Calculated properties

r2SCAN+rVV10 run on rhombohedral CrRbSe2 (space group R-3m), (11-20) surface plane, 3.8 Å thick finished: surface formation energy = 0.43 J/m^2
PET-OMat-S (machine-learned potential) run on hexagonal Rh3Ru4 (space group P63/m), (0001) surface plane, 4.3 Å thick finished: surface formation energy = 2.32 J/m^2
DFT (r2SCAN) run on Ga2Al5N7 (space group C2/m), (100) surface, 9.1 Å film (remark: doubtful: the cells may differ in a second way, such as a distortion that only some of them made, so their differences needn't come from the stated change) finished: surface formation energy = 1.54 J/m^2
r2SCAN+rVV10+SOC run on orthorhombic GaInAsSb (space group P2221), (1 1 0) surface plane, 8.6 Å thick (remark: doubtful: it includes the strain energy of another functional's geometry) finished: surface formation energy = 0.59 J/m^2
r2SCAN+SOC run on Te (space group Pm-3m), (001) surface, 6.5 Å film (remark: doubtful: it includes the strain energy of another functional's geometry) finished: surface formation energy = 0.26 J/m^2
DFT-PBEsol run on orthorhombic NaCuF3 (sodium trifluorocuprate) (space group Pnma), (1 0 0) surface plane, 8.3 Å thick finished: surface formation energy = 0.38 J/m^2
MS-B86bl run on hexagonal Al3Ni2CoZr3 (space group P-62m), (10-10) surface plane, 5.9 Å thick (remark: doubtful: it includes the strain energy of another functional's geometry) finished: surface formation energy = 2.17 J/m^2
DFT (r2SCAN) run on tetragonal Sc2Ti2CBi2 (space group I4/mmm), (0 0 1) surface plane, 7.4 Å thick finished: surface formation energy = 0.52 J/m^2
EAM (force field) run on tetragonal WTa4 (space group I4/m), (1 0 0) surface plane, 10.9 Å thick finished: surface formation energy = 2.45 J/m^2
r2SCAN+D3(BJ) run on laurionite-type SrHOI, (0 1 0) surface plane, 6.3 Å thick finished: surface formation energy = 0.62 J/m^2
r2SCAN+D3(BJ) run on monoclinic VNbHf2N4 (space group Cm), (0 1 0) surface plane, 6.2 Å thick (remark: doubtful: it includes the strain energy of another functional's geometry) finished: surface formation energy = 3.07 J/m^2
DFT (r2SCAN) run on monoclinic RbCsSb2S4 (space group C2), (1 0 0) surface plane, 15.8 Å thick finished: surface formation energy = 0.18 J/m^2
hybrid DFT (HSE06) run on ScZr2Co (space group Pnma), (100) surface, 15.4 Å film (remark: doubtful: it includes the strain energy of another functional's geometry) finished: surface formation energy = 1.85 J/m^2
MACE-MPA-0 (machine-learned potential) run on stannite-type InZn2CuS4, (1 0 0) surface plane, 5.4 Å thick finished: surface formation energy = 1.01 J/m^2
hybrid DFT (HSE06) run on CsAlSe2 (space group C2/c), (001) surface, 11.1 Å film finished: surface formation energy = 0.41 J/m^2
r2SCAN+rVV10 run on tetragonal CdZr (space group P4/nmm), (1 1 0) surface plane, 4.3 Å thick finished: surface formation energy = 1.50 J/m^2